Computed values

B2Te3S6 (R-3c) was studied in r2SCAN, where its formation energy equals -0.1 eV/atom.

the diamond-cubic germanium (110) surface was studied in r2SCAN, where its surface energy equals 1.2 J/m2. In experiments on Ge (Fd-3m), the surface energy is 1.06 J/m² ({111} implied).